Calculated properties

According to r²SCAN+rVV10, a surface Ti atom (bonded to 5 N, and to C of the adsorbate; 0.1 Å below the adsorbate-free surface's top heavy atom; one of 2 alike) beside intact adsorbed BMe3 on bare TiN(100) (coverage 0.86 per nm²) has a minimum Ti–N bond length of 2.03 Å, a longest Ti–N bond length of 2.17 Å and an interatomic distance of the Ti-C bond (substrate to adsorbate) of 2.64 Å.